Simulation summary

According to r2SCAN meta-GGA, InGa2SbAs2 (P3m1) has a bulk modulus of 59 GPa. According to CHGNet 0.3.0 (machine-learned potential), TaTiN2 (P4/mmm) (remark: without LO-TO splitting) has a highest zone-center phonon frequency of 318 cm-1. At the r2SCAN meta-GGA level, RuMo2Si6 (P-3m1) (at p = 3 GPa) shows a density of states within about 0.2 eV of the Fermi level of 0.507 states/eV per atom. According to DFT-LDA, an ultrathin sheet of ZrSnSe3Te (+3% equibiaxial in-plane strain) has a density of states within about 0.2 eV of the Fermi level of 0.185 states/eV per atom, an energy relative to the unstrained cell of 16.47 meV/atom and a mean in-plane stress, positive in tension of 1.966 N/m. According to DFT (PBE), HfZr2CN2 (P3m1) has a lowest optical phonon at the zone centre (negative if imaginary) of 119.2 cm⁻¹. According to DFT (PBEsol), ZrTa2C3 (C2/c) (remark: doubtful: it includes the strain energy of another functional's geometry) has a formation energy of -0.79 eV/atom. At the DFT (PBE) level, ordered Ge2.5Si0.5N4 (F-43m) (biaxial ε_∥ = -2%, (001) plane) shows a density of 6.155 g/cm³, a mean distance to the nearest neighbour of 1.879 Å, a shortest distance from Ge to its first shell of neighbours of 1.879 Å, a longest distance from Ge to its first shell of neighbours of 2.056 Å and a strain normal to the (001) plane of 1.636 %. According to SCAN, ordered In0.5Ga0.5AlO3 (R3) (ε_biax = -3.6% in the (0001) plane, all other strains zero) has a mean electron effective mass of 0.37 m_e. At the DFT (PBE) level, Lu2Ru3Si5 (Ibam) shows a formation energy of -0.81 eV/atom. According to DFT (PBEsol), Ba2TiRuO6 (P4/mmm) (biaxial ε_∥ = -3%, (001) plane) (remark: doubtful) has an energy relative to the unstrained cell of 29.38 meV/atom. At the DFT (PBE) level, Zr2CdP2 (P4mm) (at p = 10 GPa) shows a density of states within about 0.2 eV of the Fermi level of 0.588 states/eV per atom. At the DFT (PBE) level, MgCuPCl (Pmm2) (uniaxial [100] strain of -1.5%) shows a volume of 22.6 Å³/atom.